DFT results

DFT (PBEsol) predicts that tetragonal Hf₂Sn (I4/mcm) (fixed Hf₂Ge cell) has a phonon-limited in-plane resistivity ρab at 300 K of 26.37 μΩ cm, a ρc (phonon-limited, 300 K) of 12.30 μΩ cm, a λep of 0.203 and an average distance an electron travels between collisions at 300 K of 13.08 nm.

AK13 predicts that B4PAsSb2 (R3m) has an effective mass of electrons of 0.40 m₀.

SevenNet-0 (machine-learned potential) gives triclinic MgZnHg₂O₄ (P1̄) a formation energy per atom of -1.13 eV per atom.

PET-OMat-S (machine-learned potential) gives monoclinic TaCoRh (C2/m) ((001) plane strained biaxially by -0.5%) (remark: without LO-TO splitting) a maximum zone-center phonon frequency (no LO-TO splitting) of 243 cm⁻¹.